{"formula": "(10-10)-oriented HfRe2 surface", "sg": "P6_3/mmc, #194", "case": "film thickness 4.5 Å", "xc": "PBEsol", "D(E) averaged from about 0.2 eV below to about 0.2 eV above E_F [states/eV per atom]": 1.506}
{"formula": "(100)-oriented YAg2 surface", "sg": "I4/mmm, #139", "case": "film thickness 9.1 Å", "xc": "PBE", "D(E) averaged from about 0.2 eV below to about 0.2 eV above E_F [states/eV per atom]": 0.600}
{"formula": "C11b tungsten disilicide", "xc": "AM05", "D(E) averaged from about 0.2 eV below to about 0.2 eV above E_F [states/eV per atom]": 0.080}
{"formula": "WMo3N2", "sg": "Imm2, #44", "xc": "PBE", "D(E) averaged from about 0.2 eV below to about 0.2 eV above E_F [states/eV per atom]": 0.555}
{"formula": "(001)-oriented AgCu2Sn surface", "sg": "Cmcm, #63", "case": "film thickness 11.0 Å", "xc": "PBE", "D(E) averaged from about 0.2 eV below to about 0.2 eV above E_F [states/eV per atom]": 0.348}
{"formula": "TiGeSb", "case": "thin (100)-oriented layer, slab thickness of about 7 Å", "xc": "rSCAN", "D(E) averaged from about 0.2 eV below to about 0.2 eV above E_F [states/eV per atom]": 0.676}
{"formula": "(010)-oriented LiAg3Pd2H4 surface", "sg": "Amm2, #38", "case": "film thickness 4.6 Å", "xc": "PBEsol", "D(E) averaged from about 0.2 eV below to about 0.2 eV above E_F [states/eV per atom]": 0.131}
{"formula": "(110)-oriented L10 NiFe surface", "case": "film thickness 5.2 Å", "xc": "r2SCAN", "D(E) averaged from about 0.2 eV below to about 0.2 eV above E_F [states/eV per atom]": 0.872, "spin polarisation in the vicinity of the Fermi level [%]": -60.30, "largest on-site spin moment [Bohr magnetons]": 3.138}
{"formula": "froodite (Bi2Pd)", "case": "(110) facet, film thickness 8.2 Å", "xc": "PBEsol", "D(E) averaged from about 0.2 eV below to about 0.2 eV above E_F [states/eV per atom]": 0.488}
{"formula": "GeSb", "sg": "Fm-3m", "case": "(001) surface, 11.4 Å film", "xc": "LDA", "D(E) averaged from about 0.2 eV below to about 0.2 eV above E_F [states/eV per atom]": 0.458}
{"formula": "(0001)-oriented NbMo2 surface", "sg": "P-3m1, #164", "case": "film thickness 8.4 Å", "xc": "PBE", "D(E) averaged from about 0.2 eV below to about 0.2 eV above E_F [states/eV per atom]": 0.988}
{"formula": "(110)-oriented PtNiGa2 surface", "sg": "P4/mmm, #123", "case": "film thickness 8.5 Å", "xc": "PBEsol", "remark": "doubtful", "D(E) averaged from about 0.2 eV below to about 0.2 eV above E_F [states/eV per atom]": 0.498}
{"formula": "(100)-oriented rutile vanadium dioxide surface", "case": "film thickness 6.9 Å", "xc": "PBE", "D(E) averaged from about 0.2 eV below to about 0.2 eV above E_F [states/eV per atom]": 0.413, "spin polarisation in the vicinity of the Fermi level [%]": 97.56, "largest on-site spin moment [Bohr magnetons]": 1.452}
{"formula": "(010)-oriented Pt5NiSi3 surface", "sg": "Amm2, #38", "case": "film thickness 5.6 Å", "xc": "r2SCAN", "D(E) averaged from about 0.2 eV below to about 0.2 eV above E_F [states/eV per atom]": 0.428}
{"formula": "MgCuAl2", "sg": "Cmcm", "case": "(001) surface, 14.1 Å film", "xc": "PBEsol", "D(E) averaged from about 0.2 eV below to about 0.2 eV above E_F [states/eV per atom]": 0.376}
{"formula": "ruthenium", "case": "thin (0001)-oriented layer, approx. thickness 8 Å, Co instead of the outermost Ru", "xc": "vdW-DF", "D(E) averaged from about 0.2 eV below to about 0.2 eV above E_F [states/eV per atom]": 1.369, "spin polarisation in the vicinity of the Fermi level [%]": -34.60, "largest on-site spin moment [Bohr magnetons]": 1.547}
{"formula": "Ag3Ge", "sg": "P-6m2, #187", "xc": "LDA", "D(E) averaged from about 0.2 eV below to about 0.2 eV above E_F [states/eV per atom]": 0.278}
{"formula": "(10-10)-oriented hcp lanthanum surface", "sg": "P6_3/mmc, #194", "case": "film thickness 6.3 Å", "xc": "LDA", "D(E) averaged from about 0.2 eV below to about 0.2 eV above E_F [states/eV per atom]": 2.095}
{"formula": "TaNb", "sg": "Cmmm, #65", "xc": "PBEsol", "D(E) averaged from about 0.2 eV below to about 0.2 eV above E_F [states/eV per atom]": 1.380, "mean magnitude of the group velocity on the Fermi surface [10⁵ m/s]": 5.454}
{"formula": "(110)-oriented AgCuAl2 surface", "sg": "P4mm, #99", "case": "film thickness 8.0 Å", "xc": "PBEsol", "D(E) averaged from about 0.2 eV below to about 0.2 eV above E_F [states/eV per atom]": 0.372}
{"formula": "(110)-oriented Fe3Sn surface", "sg": "Fm-3m, #225", "case": "film thickness 4.2 Å", "xc": "PBEsol", "D(E) averaged from about 0.2 eV below to about 0.2 eV above E_F [states/eV per atom]": 0.912, "spin polarisation in the vicinity of the Fermi level [%]": -28.72, "largest on-site spin moment [Bohr magnetons]": 2.427}
{"formula": "molybdenum", "case": "thin (111)-oriented layer, approx. thickness 8 Å, Nb instead of the outermost Mo", "xc": "PBEsol", "D(E) averaged from about 0.2 eV below to about 0.2 eV above E_F [states/eV per atom]": 0.835}
{"formula": "platinum diarsenide", "case": "thin (001)-oriented layer, slab thickness of about 11 Å", "xc": "PBEsol", "D(E) averaged from about 0.2 eV below to about 0.2 eV above E_F [states/eV per atom]": 0.421}
{"formula": "(100)-oriented ZrTiGeSi3 surface", "sg": "C2, #5", "case": "film thickness 6.6 Å", "xc": "PBE", "D(E) averaged from about 0.2 eV below to about 0.2 eV above E_F [states/eV per atom]": 0.593}